transition-state theory on r²SCAN+rVV10 gives the reaction C4H10N* → C4H9* + HN* at a full inhibitor layer of butylamine (bound by BuNH2 → C4H10N* + ½ H2; 6.1 per nm²) on W (110), bare (1.48 nm² cell) (remark: this method missed its lab check on layers' densities and losses; the loss may only thin the layer; the product can fall back, so it assumes a further step that takes 1 s; the products may lie far above their lowest places; with estimated vibrations) a log10 of the net rate per site in s⁻¹, ignoring competing reactions (150 °C) of -2.8, a log10 of the net rate per site in s⁻¹, ignoring competing reactions (250 °C) of 0.4, a log10 of the net rate per site in s⁻¹, ignoring competing reactions (350 °C) of 2.5 and a log10 of the net rate per site in s⁻¹, ignoring competing reactions (450 °C) of 3.4. DFT (r2SCAN) predicts that Zr-doped o-HfO2 (Pca2₁) at 25% of the cation sites, with the dopants layered in successive adjacent cation planes perpendicular to a (stress-free, Hf24Zr8O64 cell, lowest unconstrained path found for polarization reversal in 32 formula units) (remark: not checked against measurements) has a switching barrier of 61.8 meV per formula unit. a collision-limit estimate on PBE0-D3(BJ) predicts that the gas-phase reaction SbH3 → SbH2 + H (remark: not checked against measurements) has a log10 of an upper bound on the high-pressure rate constant in s⁻¹ (200 °C) of -13.0, a log10 of an upper bound on the high-pressure rate constant in s⁻¹ (300 °C) of -7.8 and a log10 of an upper bound on the high-pressure rate constant in s⁻¹ (400 °C) of -4.1. r²SCAN+rVV10 predicts that the band of the antisymmetric C-H stretch of CH3 bonded to C (2 modes per cell) at the reacting site after the step O-H* + Ru(EtCp)(dmpd) → O-Ru(EtCp)* + Hdmpd (dmpd = 2,4-dimethylpentadienyl) on α-cristobalite SiO2(101) with 4.9 single silanols per nm² (1.6 nm² cell) (remark: not checked against measurements; the product may have lower forms) has an infrared intensity (per cell, field normal to the surface) of 3.3 km/mol. PBE0-D3(BJ) gives the gas-phase reaction V(NEt2)4 + H2O → V(NEt2)3(OH) + HNEt2 a magnitude of the transition state's imaginary frequency of 656 cm-1, a O-H distance in the transition state (breaking bond) of 1.146 Å, a V-N distance in the transition state (breaking bond) of 2.101 Å, a N-H distance in the transition state (forming bond) of 1.346 Å and a V-O distance in the transition state (forming bond) of 2.275 Å. r²SCAN-D4//PBE0-D3(BJ) predicts that the gas-phase reaction NiCp2 + H2O → NiCp(OH) + CpH (remark: not checked against measurements; the saddle lies below the separated products; the barrier from the reactants' complex may be much higher) has an activation enthalpy at 298 K (one step, from separated reactants) of 90.2 kJ/mol. ωB97X-D3(BJ) predicts that the gas-phase ligand-exchange reaction BCl3 + AlH3 → BHCl2 + AlH2Cl has a transition-state entropy at 298 K and 1 bar (relative to the separated reactants, singlet path, step 2 of 2) of -135.5 J/(mol K) and a zero-point contribution to the transition-state enthalpy (relative to the separated reactants, singlet path, step 2 of 2) of 13.8 kJ/mol. DFT (r2SCAN) gives diffusion of interstitial Ge in hexagonal gallium nitride (path: the lowest for long-range travel within one plane, charge +2) (remark: a rival form or path lies close; not checked against measurements) a migration barrier at a hydrostatic volume change of -1.5% of 0.774 eV, a migration barrier at a hydrostatic volume change of +1.5% of 0.756 eV, a migration barrier at -2% biaxial strain in the (001) plane of 1.239 eV, a migration barrier at +2% biaxial strain in the (001) plane of 0.376 eV, a migration barrier at -1% strain under uniaxial stress along [100] in the most favourable orientation of 0.810 eV and a migration barrier at +1% strain under uniaxial stress along [100] in the most favourable orientation of 0.652 eV. RPBE on r²SCAN geometries predicts that the four-layer cubic inclusion on (0001) in scandium (Sc) [No. 194] (both faces together) (remark: not checked against measurements) has a fault energy of 343 mJ/m². r²SCAN+rVV10//rev-vdW-DF2 predicts that surface decomposition of MoF4* to MoF3* + F* on the Si termination of Mo5Si3(110) (remark: this method puts whole depositions too far uphill) has a reaction energy (each species adsorbed separately) of -0.93 eV. PBEsol + transition-state theory with r²SCAN vibrations gives Al3Lu [No. 221] (stoichiometric crystal) (remark: the same calculation in r2SCAN missed its lab check on diffusion in compounds; a lower path may exist) a Arrhenius activation energy at 300 °C of the net-transport (not tracer) diffusivity of Al of 2.20 eV, a log10 of the net-transport (not tracer) diffusivity of Al in cm²/s at 100 °C of -30.0, a log10 of the net-transport (not tracer) diffusivity of Al in cm²/s at 300 °C of -19.6 and a log10 of the net-transport (not tracer) diffusivity of Al in cm²/s at 400 °C of -16.8. RPBE on r²SCAN+rVV10 geometries predicts that single Sr atom on freestanding 1H-WS2 monolayer with one S vacancy in the top S layer (remark: not checked against measurements; assumes that the spin changes freely) has a barrier to pass through the sheet from where it lands (from above) of 10.40 eV and a barrier to pass through the sheet from where it lands (from below) of 8.98 eV. DFT (r2SCAN) predicts that silver (Ag) [No. 225] (in tension along [110], other stresses relaxed) has a stiffness of the softest long-wavelength acoustic wave (at 6.2% tensile strain) of 3.5 GPa. rev-vdW-DF2 on r²SCAN+rVV10 geometries gives the reaction La-O + NH3 → La-NH2 + H-O of one molecule with one La-O bond in a-LaAlO3 (at one 2.28 Å bond picked for a low transition state, with the attacked La bonded to 6 O, and the leaving O to 3 La at angles of 103° and 114° to the bond) (remark: the same calculation in r2SCAN+rVV10 missed its lab check on reaction energies; a learned potential made the glass; other bonds change too; the search is unsure in glasses with a metal; the attacked bond doesn't fully break) a reaction energy (from the free gas and the empty glass, negative if favourable) of -0.23 eV. hybrid DFT (HSE06) predicts that the (V_O + H_i) complex in wurtzite zinc oxide (net spin 0 μB at charge +3 and 1 μB at charge +2, in a metastable form at charge +3) (remark: one charge is never the lowest (negative U); the pair isn't bound at some charges; one vibration describes it poorly; such barriers missed their lab check, and real ones can be far lower) has a classical capture barrier from the configuration-coordinate curves (hole capture at charge +2) of 0.00 eV. rev-vdW-DF2 predicts that the reaction AlClI* → AlCl* + I* on Al/Ni-terminated NiAl(110) has a Al-I distance in the transition state (breaking bond) of 4.31 Å, a magnitude of the transition state's imaginary frequency (rigid slab) of 55 cm-1, a net Bader charge on the adsorbate in the transition state of 0.34 e and a zero-point correction to the forward barrier of -0.01 eV. transition-state theory on r²SCAN+rVV10 predicts that MoO2Cl2 adsorbed on a full inhibitor layer of HCOOH (bound by HCOOH + OH* → CHO2* + H2O; 4.5 per nm²), less one molecule per cell, on amorphous Al2O3 with 7.2 OH per nm² (1.11 nm² cell, gas at 10 Pa) (remark: not checked against measurements; one patch of a glass that a learned potential made; the slab has a lower form; with estimated vibrations) has a log10 of the equilibrium fractional coverage by the intact molecule, ignoring reactions (400 °C) of -7.4. HSE06 on r²SCAN geometries predicts that an O atom (bonded to 3 In and 1 Ga; 3.11 Å from the defect) at interstitial H (charge -1; as H on metal; nearest metals Ga at 1.5 Å, In at 3.0 Å, In at 3.0 Å, Ga at 3.1 Å and Ga at 3.2 Å) in amorphous InGaO_x (In/Ga = 1/2) (remark: such values missed their lab check; a learned potential made the glass; usually not the lowest form at this charge) has a quadrupole coupling C_Q of ¹⁷O of 1.75 MHz. r²SCAN+rVV10 predicts that a shorted capacitor of wurtzite AlN (0001) between Nb-ended NbN(111) electrodes (8 cation planes thick, rock-salt NbN strained to fit the film, abrupt single-domain model) (remark: not checked against measurements; an electrode reconstructed) has an out-of-plane electric field in the film (negative if it opposes the polarization) of -3.0 MV/cm. HSE06-D3(BJ)//r²SCAN+rVV10 gives the reaction Hf-N-H* + Si2Cl6 → Hf-N-Si(SiCl3)Cl2* + HCl (next cycle's ligand exchange; following N-H* + HfCl4 → N-HfCl3* + HCl and then N-HfCl3* + NH3 → N-HfCl2(NH2)* + HCl and then N-HfCl2(NH2)* + NH3 → N-HfCl(NH2)2* + HCl and then N-HfCl(NH2)2* + NH3 → N-Hf(NH2)3* + HCl; the grafted Hf is bonded to one N and two NH2 of the surface; SiCl3 = trichlorosilyl) on β-Si3N4(0001) with 6.0 NH2 and 6.0 NH per nm² (1.50 nm² cell) (remark: not checked against measurements; the by-product is still bonded) a reaction energy (from the separated reactants to the adsorbed products, before desorption) of -1.48 eV and a desorption energy of the gaseous product of 0.73 eV. ωB97M-V/C-PCM//B3LYP-D4 predicts that Ge(SiH3)(OH)2–SiH3 + H2O (aqueous Ge–Si cleavage, SiGe cluster model) (3 further explicit waters, in pure water, associative path) (remark: this method missed its lab check) has a Gibbs energy of the reactant complex relative to the separated reactants (25 °C) of 7.5 kJ/mol, a Gibbs energy of the first intermediate relative to the separated reactants (adduct, 25 °C) of 104.7 kJ/mol, a Gibbs energy of the second transition state relative to the separated reactants (Ge-Si breaks, 25 °C) of 165.3 kJ/mol, a Gibbs energy of the second intermediate relative to the separated reactants (with the bond broken and a new group on the center, 25 °C) of 159.4 kJ/mol and a Gibbs energy of the product complex relative to the separated reactants (25 °C) of -13.8 kJ/mol. hybrid DFT (HSE06) gives the As_O defect in monoclinic hafnium oxide (on the O site with 3 Hf neighbours at a mean 2.08 Å, net spin 0 μB at charge +5 and 1 μB at charge +4, in a metastable form at charge +4) (remark: it has rearranged away from the named sites; one charge is never the lowest (negative U); such values missed their lab check) an emission width at 0 K (electron capture at charge +5) of 0.41 eV. DFT (r2SCAN) gives phosphorus-doped 4H-SiC (P6_3mc) containing 1.3×10²¹ cm⁻³ of substitutional P_C (2.78% of that sublattice) (periodic array of neutral dopants, site beside 4 Si (hexagonal), at the undoped r2SCAN lattice, site symmetry 3m, no spin-orbit coupling) (remark: the same calculation in HSE06 missed its lab check; another form is close in energy, and other methods may prefer it) an optical effective mass along c (undoped host with as many electrons in rigid bands) of 0.694 m_e and an optical effective mass perpendicular to c (undoped host with as many electrons in rigid bands) of 0.376 m_e. scalar-relativistic r²SCAN predicts that a free pair of neutral iodine and hafnium atoms (lowest electronic state found) has a highest occupied orbital energy (0.9 Å apart) of -3.95 eV, a highest occupied orbital energy (1 Å apart) of -4.08 eV, a highest occupied orbital energy (1.1 Å apart) of -3.84 eV, a highest occupied orbital energy (1.2 Å apart) of -4.22 eV, a highest occupied orbital energy (1.3 Å apart) of -3.46 eV and a highest occupied orbital energy (1.4 Å apart) of -3.73 eV.